Ag₂GeS₂Se in Cmc2₁, (110) surface plane, 18.0 Å thick / HSE12s (remark: doubtful: it includes the strain energy of another functional's geometry) / surface energy 0.26 J/m2
HfTiN₂O in I4mm, Zr_{Ti} defect, on 1 of 5 sublattice sites / r2SCAN meta-GGA (remark: doubtful) / mean distance from the doped site to its nearest neighbour 1.935 Å
rock-salt ZrN in Fm-3m / DFT-LDA / density of states within about 0.4 eV of the Fermi level 0.317 states/eV per atom
Mg₂AgInS₄ in Cm, (010) surface plane, 10.1 Å thick / r2SCAN meta-GGA / electron affinity 4.09 eV
titanium aluminum carbide 312 MAX phase, Sb_{Ti} defect (3-fold site), on 1 of 24 sublattice sites / GGA-PBEsol / substitution energy 4.42 eV
Ta₅W₄ in I4/mmm, (110) surface plane, 6.8 Å thick / r2SCAN meta-GGA / mean distance to the nearest neighbour 2.741 Å / distance between the film's outermost nuclei 4.497 Å / shortest distance between two atoms 2.734 Å
ZrAu2Al2, (100) film, about 8 Å thick, with Ga for the outermost Al / GGA-PBEsol / mean distance to the nearest neighbour 2.636 Å / height between the outermost atoms 7.988 Å
Nb₃WMn₈ in P3m1, Fe_{Mn} defect (site 2 of 4), on 1 of 24 sublattice sites / HSE06 hybrid DFT (remark: doubtful: the cell isn't fully relaxed) / substitution energy -30.17 eV
Zn₂ZrF₈ in C2/m, (001) surface plane, 4.3 Å thick / SCAN+rVV10 (remark: doubtful: it includes the strain energy of another functional's geometry) / surface energy 0.33 J/m2
Ag₂HgGeSe₂Te₂ in Fmm2, (110) surface plane, 9.2 Å thick / GGA-PBEsol / calculated band gap 0.82 eV
Li₂TlAsI₆ in R-3, (10-10) surface plane, 8.3 Å thick / MS0 (remark: doubtful: it includes the strain energy of another functional's geometry) / surface energy 0.09 J/m2
CaLa₅S₈ in I-4 / GGA-PBEsol / lattice constant a 8.579 Å / lattice constant c 8.612 Å
Ga5Al3Sb8 in Amm2 / optB86b-vdW / calculated widest gap near the Fermi level 0.410 eV / calculated gap between filled and empty levels 0.410 eV
BPSe₄ in I-4, neutral V_{P} defect, 30 atoms per supercell / HSE06 hybrid DFT / calculated widest gap near the Fermi level 1.781 eV / calculated gap between filled and empty levels 0.000 eV / net spin moment of the cell 1 μB / largest spin moment on one atom 0.125 μB
TiMoGe4 in C2/m / DFT-LDA / density of states within about 0.4 eV of the Fermi level 0.395 states/eV per atom
PtCuAl6 in Pmmm, Cd substituting for Al (site 1 of 3), 1 in 24 / r2SCAN meta-GGA / lattice constant a 2.807 Å / lattice constant b 5.586 Å / lattice constant c 7.735 Å / mean distance from the doped site to its 12 nearest neighbours 2.901 Å / change in volume per atom 1.351 %
Hf2ZrCo9 in C2/m / GGA-PBEsol / density of states within about 0.4 eV of the Fermi level 1.371 states/eV per atom / spin polarisation near the Fermi level -38.01 % / largest spin moment on one atom 1.142 μB
DyNi₄Cd in F-43m, Er_{Dy} defect, on 1 of 4 sublattice sites / HSE06 hybrid DFT (remark: not the ground state) / density of states within about 0.4 eV of the Fermi level 0.460 states/eV per atom / spin polarisation near the Fermi level -33.24 % / net spin moment of the cell 23.12 μB / largest spin moment on one atom 4.909 μB
BaPdZnAl in R3m, neutral Pd-on-Al antisite, 32-atom cell / optB88-vdW / density of states within about 0.4 eV of the Fermi level 0.683 states/eV per atom
NiWO4 in P2/c, Pb substituting for Ni, 1 in 4 / GGA-PBEsol (remark: not the ground state) / net spin moment of the cell 6 μB / largest spin moment on one atom 1.563 μB
SrAuIn₃ in Fmm2 / HSE06 hybrid DFT / calculated band gap 0.00 eV
NiAs-type AuSn, Ta_{Sn} defect, on 1 of 16 sublattice sites / SevenNet-0 (machine-learned potential) / substitution energy 1.69 eV
TiTa2Si4Ge2 in P1 / v2-sregTM / density of states within about 0.4 eV of the Fermi level 0.276 states/eV per atom
Ta₃V₇Ge₆ in P-62m, C_{Ge} defect (next to 2 Ge, 2 Ta and 7 V), on 1 of 12 sublattice sites / r2SCAN meta-GGA / lattice constant a 7.330 Å / lattice constant c 4.931 Å / mean distance from the doped site to its 11 nearest neighbours 2.538 Å / change in volume per atom -2.143 %
arsenic triselenide in P-3m1, nanosheet, 3L / rVV10 / electron effective mass 0.09 m_e
La₃GaO in C2/m, (110) surface plane, 12.4 Å thick / r2SCAN+D3(BJ)-ATM / surface energy 0.98 J/m2
Mn₂Ga₂Sn, film with its surfaces parallel to the (0001) planes, film thickness ~15 Å, plane indexed on the ordered lattice, Al replacing the outermost Ga atoms / GGA-PBEsol / work function 4.39 eV
AcLaS₄, film with its surfaces parallel to the (010) planes, film thickness ~8 Å, plane indexed on the ordered lattice, Sc replacing the outermost Ac atoms / GGA-PBEsol / calculated band gap 1.01 eV
CaAuZn₂Ge in I4mm / vdW-DF3-opt1 / density of states within about 0.4 eV of the Fermi level 0.335 states/eV per atom
Ta₃MnRu₂ in P4/mmm, (110) surface plane, 8.6 Å thick / GGA-PBEsol / surface energy 2.74 J/m2
rock-salt tin arsenide / GGA-PBEsol / density of states within about 0.2 eV of the Fermi level 0.321 states/eV per atom / mean Fermi velocity 14.77 10⁵ m/s
Ti₂V₃Fe in R-3m / SG4 / density of states within about 0.4 eV of the Fermi level 1.114 states/eV per atom